Calculated properties

Calculations on CaO2 in Pnnm with r²SCAN+rVV10 yield a formation energy of -2.2 eV per atom. Measurements on CaO2 (C11, I4/mmm) find a formation enthalpy of -652.7 kJ/mol (298.15 K).

Calculations on L21 Co2GaTa with DFT-r2SCAN yield a formation energy of -0.4 eV per atom.

Calculations on orthorhombic Fe2Ga2La2O13Sr4 in Cmmm with r²SCAN+U yield a formation energy of -2.8 eV per atom.

With DFT-r2SCAN, we obtain for cubic C3NV4 in Pm-3m a formation energy of -0.7 eV per atom.

With DFT-r2SCAN, we obtain for rhombohedral N31Zr24 in R3 a formation energy of -1.7 eV per atom.

Calculations on rhombohedral MgPd3Sb8 in R-3 with DFT-r2SCAN yield a formation energy of -0.2 eV per atom.

With r²SCAN+U+rVV10, we obtain for rhombohedral CuLiO2 in R-3m a formation energy of -1.3 eV per atom.

With DFT-HSE06, we obtain for tetragonal GeHfO6Sr2 in I4/m a formation energy of -2.9 eV per atom.